First-principles data

Formula & System & Method & Mixing enthalpy ΔH_mix with respect to In5GaTe3Se3 and Al5GaTe3Se3 in the same 2D structure [meV atom⁻¹] \\
\hline
Al3In2GaTe3Se3 & sheet & PBEsol & -12.63 \\